Calculated properties

Be$_4$SiN$_4$ (Pmm2) by diffusion Monte Carlo on cohesion (with LDA's fixed nodes) => cohesive energy by diffusion Monte Carlo 5.41 eV per atom
potassium silver oxide KAgO$_2$ (Cmcm) by diffusion Monte Carlo on cohesion (with LDA's fixed nodes) => cohesive energy by diffusion Monte Carlo 2.77 eV per atom
Rb$_2$SF$_6$ (C2/m) by diffusion Monte Carlo on cohesion (with LDA's fixed nodes) => cohesive energy by diffusion Monte Carlo 3.27 eV per atom
Na$_4$ScO$_2$F$_3$ (R$\bar{3}$m) by diffusion Monte Carlo on cohesion (with LDA's fixed nodes) => cohesive energy by diffusion Monte Carlo 4.66 eV per atom
Te$_2$Br (C2/m) by diffusion Monte Carlo on cohesion (with LDA's fixed nodes) => cohesive energy by diffusion Monte Carlo 2.14 eV per atom
SO$_2$ (Aea2) by diffusion Monte Carlo on cohesion (with LDA's fixed nodes) => cohesive energy by diffusion Monte Carlo 3.76 eV per atom
cubic Be$_3$N$_2$ by diffusion Monte Carlo on cohesion (with LDA's fixed nodes) => cohesive energy by diffusion Monte Carlo 5.16 eV per atom
RbIO$_3$ (R3m) by diffusion Monte Carlo on cohesion (with LDA's fixed nodes) => cohesive energy by diffusion Monte Carlo 2.99 eV per atom
CaF2 (Fm-3m) by diffusion Monte Carlo on cohesion (with LDA's fixed nodes) => cohesive energy by diffusion Monte Carlo 5.43 eV per atom; vs lab value: cohesive energy 1549 kJ/mol, or 5.351 eV per atom (atomization energy of the solid, per formula unit)
PbGeF$_8$ (Cmmm) by diffusion Monte Carlo on cohesion (with LDA's fixed nodes) => cohesive energy by diffusion Monte Carlo 3.71 eV per atom
SrBe2P2 (P-3m1) by diffusion Monte Carlo on cohesion (with LDA's fixed nodes) => cohesive energy by diffusion Monte Carlo 3.76 eV per atom
potassium barium antimonide KBaSb (P$\bar{6}$2m) by diffusion Monte Carlo on cohesion (with LDA's fixed nodes) => cohesive energy by diffusion Monte Carlo 2.76 eV per atom